Simulation summary

TiTl2O3 [Pnma] by DFT (r2SCAN) → mass density 7.22 g/cm^3, energy relative to competing phases -49 meV per atom, cohesive energy (E_coh) 4.97 eV/atom
perovskite CeSrO3 by DFT (r2SCAN) → mass density 5.74 g/cm^3, energy relative to competing phases 21 meV per atom, cohesive energy (E_coh) 6.29 eV/atom [observed: density = 5.81 g/cm³ (orthorhombic perovskite, 298 K, theoretical density from lattice parameters, X-ray diffraction)]
Ca3Ga2Ge4O14 [P321] by DFT (r2SCAN) → mass density 4.60 g/cm^3, energy relative to competing phases 61 meV per atom, cohesive energy (E_coh) 5.25 eV/atom
Ti2MnZnO6 [R3] by r2SCAN+U → mass density 4.92 g/cm^3, energy relative to competing phases 41 meV per atom
Ta2Se [P4/nmm] by r2SCAN+rVV10 → mass density 12.94 g/cm^3, energy relative to competing phases -4 meV per atom, cohesive energy (E_coh) 7.00 eV/atom, N(EF) 0.62 per eV per atom
NiSi3P4 [I-42m] by DFT (r2SCAN) → mass density 3.20 g/cm^3, energy relative to competing phases -14 meV per atom, cohesive energy (E_coh) 4.32 eV/atom
CoScGe [Pnma] by DFT (r2SCAN) → mass density 6.34 g/cm^3, energy relative to competing phases -50 meV per atom, cohesive energy (E_coh) 4.90 eV/atom, N(EF) 0.29 per eV per atom
Ti2N [Fd-3m] by DFT (r2SCAN) → mass density 4.92 g/cm^3, cohesive energy (E_coh) 6.09 eV/atom, N(EF) 0.765 per eV per atom [observed: Ti2N (P42/mnm): density = 4.91 g/cm³ (X-ray density)]